r2SCAN meta-GGA predicts that Ba1 O9 Si4 [P6̄c2] has a shear modulus of 82 GPa and a Young's modulus of 207 GPa. HSEsol predicts that Ag2 Hg1 O2 [P4₃2₁2] has an electronic permittivity of 6.17, a lowest optical vibration at Γ of 31 cm⁻¹ and a highest vibration at Γ, with the longitudinal shift of 669 cm⁻¹.